Crystal & Space group & Case & experiment & Functional & Remark & Result \\
\hline
ordered In0.5Al0.5P0.125As0.875 & R3m & neutral vacant arsenic site (VAs) (site 5 of 7), 48-atom cell, chemical potentials of the pure elements & - & DFT-PBEsol & doubtful & formation energy 2.28 eV \\
HfZr3S8 & P2/m & sheet, 1 layer & - & rev-vdW-DF2 & - & ionization energy 6.59 eV \\
Rh2Si & Pnma & - & - & SG4 & - & density of states within about 0.4 eV of the Fermi level 0.677 states/eV per atom \\
YCuP & P6_3/mmc & neutral vacant phosphorus site (VP), 24-site supercell & - & DFT-PBEsol & - & density of states within about 0.4 eV of the Fermi level 0.560 states/eV per atom \\
TiAlBr2Cl4 & P-1 & - & - & DFT-r2SCAN & - & largest spin moment on one atom 0.883 μB \\
ordered Li3Ta0.5Nb0.5O4 & P-1 & - & - & MACE-MPA-0 (machine-learned potential) & - & elastic Debye temperature 471.3 K \\
B2 ZrCo & - & neutral vacant cobalt site (VCo), 32-atom cell, Zr-rich growth conditions & - & MACE-MPA-0 (machine-learned potential) & not the ground state & formation energy 0.57 eV \\
TaZn8 & I4/mmm & - & - & PET-OMat-S (machine-learned potential) & without LO-TO splitting & highest zone-center phonon 181 cm⁻¹ \\
ordered Hg0.6Zn0.4Se0.4Te0.6 & Cm & - & - & PET-OMAD-S (machine-learned potential) & - & lowest optical phonon at the zone centre (negative if imaginary) 19.68 cm⁻¹ \\
Al5P2Sb3 & Imm2 & (100) surface, 6.2 Å film & - & DFT-HSE06 & - & calculated smallest direct gap 0.999 eV \\
chalcopyrite CdGeAs2 & I-42d & cadmium-site tellurium (TeCd), site fraction 1/8 & undoped CdGeAs2 (I-42d): band gap = 0.53 eV (0 K) & PBE0 & - & calculated widest gap near the Fermi level 0.803 eV; calculated gap between filled and empty levels 0.803 eV \\
Sc2CrC2 & C2/m & chromium-site vanadium, site fraction 1/6 & - & DFT-PBEsol & - & density of states within about 0.4 eV of the Fermi level 0.611 states/eV per atom \\
Mg4La2IrRh & Amm2 & (010) surface, 10.4 Å film & - & DFT-PBEsol & - & density of states within about 0.2 eV of the Fermi level 0.609 states/eV per atom \\
HfZrTaTeSe5 & Cm & - & - & r2SCAN+D3(BJ) & - & volume 25.2 Å³ per atom \\
CrAu8Ag2 & P-1 & - & - & DFT-PBEsol & not the ground state & lattice constant a 4.956 Å; lattice constant b 4.977 Å; lattice constant c 7.599 Å; density 16.65 g/cm³; mean distance to the nearest neighbour 2.824 Å; shortest distance between two atoms 2.795 Å \\
pyrite-type GeN2 & - & nitrogen-site chlorine (ClN), with 6.25% chlorine & - & DFT-PBEsol & - & calculated widest gap near the Fermi level 1.014 eV; calculated gap between filled and empty levels 1.014 eV \\
CoNi4(10-11) surface & R-3m & 6.3 Å thick & - & SevenNet-0 (machine-learned potential) & - & surface energy 2.02 J/m² \\
TiRhPtPd & P-1 & - & - & DFT-HSE06 & - & calculated band gap 0.00 eV \\
OsSi2 & Cmce & osmium-site ruthenium (RuOs) (site 2 of 2), site fraction 1/8 & - & DFT-HSE06 & doubtful: it includes the strain energy of another functional's geometry & substitution energy -0.34 eV \\
pseudobrookite-type MgTi2O5 & - & magnesium-site iron (FeMg), site fraction 1/6 & - & PBEsol+DMFT & - & largest lasting moment of a d shell in the paramagnet 3.813 μB; largest instantaneous moment of a d shell 3.845 μB \\
Sr3MgC8 & Cm & - & - & DFT-PBEsol & - & volume 17.2 Å³ per atom \\
MgBeSn2As4 & I-4 & Sr substituting for Mg, 1 in 4 & - & r2SCAN+rVV10 & - & calculated widest gap near the Fermi level 0.651 eV; calculated gap between filled and empty levels 0.651 eV \\
Hf2NiCu3Al2 & P3m1 & hafnium-site tungsten (WHf) (14-fold site), site fraction 1/8 & - & DFT-HSE06 & - & substitution energy 2.54 eV \\
MoFe4 & I4/m & - & - & EAM (force field) & - & volume 12.4 Å³ per atom \\
SrPtTeO6 & P312 & - & - & DFT-r2SCAN & - & hole mass (harmonic mean over directions) 3.195 m_e \\
Zr5C4N & C2/m & neutral vacant zirconium site (VZr) (site 1 of 3), 30-atom cell, chemical potentials of the pure elements & - & DFT-r2SCAN & - & formation energy 9.50 eV \\
Ca6ZnAl & I4/mmm & - & - & DFT-PBEsol & - & lowest optical phonon at the zone centre (negative if imaginary) 51.69 cm⁻¹ \\
Ca6Pt5Ag & - & (010) film, about 7 Å thick ({110} on the underlying cubic axes), with Sr for the outermost Ca & - & DFT-HSE06 & doubtful & work function 2.42 eV \\
Sc2ZrAl6 & P6/mmm & - & - & optB86b-vdW & doubtful: it includes the strain energy of another functional's geometry & formation energy -0.49 eV per atom \\
SnSb2Te4 & R-3m & antimony-site aluminum (AlSb), site fraction 1/8 & - & r2SCAN+rVV10 & - & lattice constant a 4.304 Å; lattice constant c 42.01 Å; mean distance from the doped site to its 6 nearest neighbours 2.882 Å; change in volume per atom -1.510 % \\
WAlN2(11-20) surface & P3m1 & 6.0 Å thick & - & optB88-vdW & - & ionization energy 4.14 eV \\
Au2SiSb5Se6 & Cm & far configuration & - & PET-OMat-S (machine-learned potential) & doubtful: the cells may differ in a second way, such as a distortion that only some of them made, so their differences needn't come from the stated change & interaction energy of the pair (negative for attraction) 0.118 eV \\